Computed values

DFT-r2SCAN gives Al3 Cu1 Hf3 Ir2 [P-62m] a mean Bader basin volume V_Bader of Hf of 13.4 Å3, a mean Bader basin volume V_Bader of Ir of 28.5 Å3, a mean Bader basin volume V_Bader of Cu of 24.0 Å3 and a mean Bader basin volume V_Bader of Al of 9.7 Å3.